[r²SCAN] Cd4ZnO5 (I4, no. 79): vibrational free energy (50 K) = 43 meV/atom, vibrational free energy (100 K) = 40 meV/atom, vibrational free energy (200 K) = 25 meV/atom, vibrational free energy (298 K) = 1 meV/atom, vibrational free energy (600 K) = -114 meV/atom, vibrational free energy (1000 K) = -325 meV/atom
[r2SCAN+rVV10] BaMnSe2 (P21/c, no. 14): vibrational free energy (50 K) = 22 meV/atom, vibrational free energy (100 K) = 16 meV/atom, vibrational free energy (200 K) = -10 meV/atom, vibrational free energy (298 K) = -47 meV/atom, vibrational free energy (600 K) = -206 meV/atom, vibrational free energy (1000 K) = -476 meV/atom
[r2SCAN+rVV10] C6H4Cl2N2NiO (P2/c): vibrational free energy (50 K) = 167 meV/atom, vibrational free energy (100 K) = 166 meV/atom, vibrational free energy (200 K) = 160 meV/atom, vibrational free energy (298 K) = 148 meV/atom, vibrational free energy (600 K) = 91 meV/atom, vibrational free energy (1000 K) = -26 meV/atom
[r²SCAN] Zr3Ta2C5 (R-3m, no. 166): vibrational free energy (50 K) = 69 meV/atom, vibrational free energy (100 K) = 68 meV/atom, vibrational free energy (200 K) = 60 meV/atom, vibrational free energy (298 K) = 44 meV/atom, vibrational free energy (600 K) = -39 meV/atom, vibrational free energy (1000 K) = -203 meV/atom
[r²SCAN] Sr2Si2O5(OH)2·H2O (Fdd2, no. 43): vibrational free energy (50 K) = 136 meV/atom, vibrational free energy (100 K) = 134 meV/atom, vibrational free energy (200 K) = 127 meV/atom, vibrational free energy (298 K) = 114 meV/atom, vibrational free energy (600 K) = 47 meV/atom, vibrational free energy (1000 K) = -89 meV/atom
[r²SCAN] Nb5Ge3 (I4/mcm): vibrational free energy (50 K) = 34 meV/atom, vibrational free energy (100 K) = 32 meV/atom, vibrational free energy (200 K) = 16 meV/atom, vibrational free energy (298 K) = -10 meV/atom, vibrational free energy (600 K) = -134 meV/atom, vibrational free energy (1000 K) = -356 meV/atom
[r2SCAN+rVV10] C12H2AgCl2N4 (P2/c, no. 13): vibrational free energy (50 K) = 141 meV/atom, vibrational free energy (100 K) = 139 meV/atom, vibrational free energy (200 K) = 130 meV/atom, vibrational free energy (298 K) = 116 meV/atom, vibrational free energy (600 K) = 46 meV/atom, vibrational free energy (1000 K) = -91 meV/atom
[r2SCAN+rVV10] Bi2OS2 (P4/nmm): vibrational free energy (50 K) = 33 meV/atom, vibrational free energy (100 K) = 28 meV/atom, vibrational free energy (200 K) = 7 meV/atom, vibrational free energy (298 K) = -25 meV/atom, vibrational free energy (600 K) = -164 meV/atom, vibrational free energy (1000 K) = -408 meV/atom
[r2SCAN+rVV10] cadmium indium selenide (I-42m, no. 121): vibrational free energy (50 K) = 23 meV/atom, vibrational free energy (100 K) = 17 meV/atom, vibrational free energy (200 K) = -9 meV/atom, vibrational free energy (298 K) = -46 meV/atom, vibrational free energy (600 K) = -204 meV/atom, vibrational free energy (1000 K) = -472 meV/atom
[r2SCAN+U] LiMn(CO3)2 (P-1): vibrational free energy (50 K) = 107 meV/atom, vibrational free energy (100 K) = 106 meV/atom, vibrational free energy (200 K) = 100 meV/atom, vibrational free energy (298 K) = 89 meV/atom, vibrational free energy (600 K) = 23 meV/atom, vibrational free energy (1000 K) = -113 meV/atom
[r²SCAN] Fe15Ni (Pm-3m, no. 221): vibrational free energy (50 K) = 41 meV/atom, vibrational free energy (100 K) = 40 meV/atom, vibrational free energy (200 K) = 28 meV/atom, vibrational free energy (298 K) = 6 meV/atom, vibrational free energy (600 K) = -102 meV/atom, vibrational free energy (1000 K) = -305 meV/atom
[r2SCAN+rVV10] Na2ZnBr4 (Pnma, no. 62): vibrational free energy (50 K) = 20 meV/atom, vibrational free energy (100 K) = 13 meV/atom, vibrational free energy (200 K) = -15 meV/atom, vibrational free energy (298 K) = -55 meV/atom, vibrational free energy (600 K) = -221 meV/atom, vibrational free energy (1000 K) = -501 meV/atom
[r2SCAN+U] Mn2SnO4 (Imma): vibrational free energy (50 K) = 61 meV/atom, vibrational free energy (100 K) = 59 meV/atom, vibrational free energy (200 K) = 50 meV/atom, vibrational free energy (298 K) = 33 meV/atom, vibrational free energy (600 K) = -56 meV/atom, vibrational free energy (1000 K) = -231 meV/atom
[r²SCAN] alpha-strontium cyanamide: vibrational free energy (50 K) = 96 meV/atom, vibrational free energy (100 K) = 94 meV/atom, vibrational free energy (200 K) = 82 meV/atom, vibrational free energy (298 K) = 63 meV/atom, vibrational free energy (600 K) = -27 meV/atom, vibrational free energy (1000 K) = -197 meV/atom
[r²SCAN] PbErCuSe3 (Pnma, no. 62): vibrational free energy (50 K) = 19 meV/atom, vibrational free energy (100 K) = 11 meV/atom, vibrational free energy (200 K) = -18 meV/atom, vibrational free energy (298 K) = -59 meV/atom, vibrational free energy (600 K) = -228 meV/atom, vibrational free energy (1000 K) = -513 meV/atom
[r2SCAN+rVV10] barium hydride iodide (P4/nmm, no. 129): vibrational free energy (50 K) = 55 meV/atom, vibrational free energy (100 K) = 48 meV/atom, vibrational free energy (200 K) = 25 meV/atom, vibrational free energy (298 K) = -7 meV/atom, vibrational free energy (600 K) = -142 meV/atom, vibrational free energy (1000 K) = -377 meV/atom
[r²SCAN] Bi(SeO3)Cl (Pnma, no. 62): vibrational free energy (50 K) = 52 meV/atom, vibrational free energy (100 K) = 48 meV/atom, vibrational free energy (200 K) = 31 meV/atom, vibrational free energy (298 K) = 6 meV/atom, vibrational free energy (600 K) = -111 meV/atom, vibrational free energy (1000 K) = -322 meV/atom
[r2SCAN+U] Ba2NiIrO6 (Fm-3m, no. 225): vibrational free energy (50 K) = 55 meV/atom, vibrational free energy (100 K) = 53 meV/atom, vibrational free energy (200 K) = 42 meV/atom, vibrational free energy (298 K) = 22 meV/atom, vibrational free energy (600 K) = -78 meV/atom, vibrational free energy (1000 K) = -267 meV/atom
[r2SCAN+U] KFe(HPO3)2 (P63mc): vibrational free energy (50 K) = 114 meV/atom, vibrational free energy (100 K) = 112 meV/atom, vibrational free energy (200 K) = 103 meV/atom, vibrational free energy (298 K) = 88 meV/atom, vibrational free energy (600 K) = 12 meV/atom, vibrational free energy (1000 K) = -136 meV/atom
[r²SCAN] Ga2Se2S (Cc): vibrational free energy (50 K) = 33 meV/atom, vibrational free energy (100 K) = 29 meV/atom, vibrational free energy (200 K) = 9 meV/atom, vibrational free energy (298 K) = -21 meV/atom, vibrational free energy (600 K) = -155 meV/atom, vibrational free energy (1000 K) = -393 meV/atom
[r2SCAN+rVV10] HgAs2 (P-3m1, no. 164): vibrational free energy (50 K) = 17 meV/atom, vibrational free energy (100 K) = 5 meV/atom, vibrational free energy (200 K) = -33 meV/atom, vibrational free energy (298 K) = -83 meV/atom, vibrational free energy (600 K) = -277 meV/atom, vibrational free energy (1000 K) = -595 meV/atom
[r2SCAN+rVV10] NiPt2Se6 (C2/m, no. 12): vibrational free energy (50 K) = 31 meV/atom, vibrational free energy (100 K) = 28 meV/atom, vibrational free energy (200 K) = 9 meV/atom, vibrational free energy (298 K) = -20 meV/atom, vibrational free energy (600 K) = -153 meV/atom, vibrational free energy (1000 K) = -389 meV/atom
[r²SCAN] SrMgSn(PO4)2 (P-1, no. 2): vibrational free energy (50 K) = 82 meV/atom, vibrational free energy (100 K) = 80 meV/atom, vibrational free energy (200 K) = 70 meV/atom, vibrational free energy (298 K) = 52 meV/atom, vibrational free energy (600 K) = -34 meV/atom, vibrational free energy (1000 K) = -200 meV/atom
[r²SCAN] Na4IrO4 (I4/m, no. 87): vibrational free energy (50 K) = 54 meV/atom, vibrational free energy (100 K) = 52 meV/atom, vibrational free energy (200 K) = 41 meV/atom, vibrational free energy (298 K) = 21 meV/atom, vibrational free energy (600 K) = -79 meV/atom, vibrational free energy (1000 K) = -268 meV/atom